Calculated properties

Crystal & Space group & System & Functional & Result \\
\hline
orthorhombic ordered MoS$_{0.5}$Te$_{1.5}$ & Pmn2$_1$, orthorhombic & - & rVV10 & bulk modulus B 42 GPa \\
tetragonal Rb$_5$KMo$_2$Se$_8$ & P-42m, tetragonal & - & DFT-PBEsol & cell volume per atom 34 A^3/atom \\
MnS2 & Pm & neutral H interstitial, 24-atom cell & rVV10 & maximum atomic displacement in the host lattice 0.435 Å \\
monoclinic MgCrP$_2$O$_7$ & C2, monoclinic & neutral O-site vacancy (site 3 of 4), 33-atom supercell & DD-r²SCANH & calculated largest gap near E$_F$ 6.195 eV; calculated occupied-unoccupied gap 6.195 eV; total magnetic moment per cell 12 μB; highest spin moment of any atom 3.419 μB \\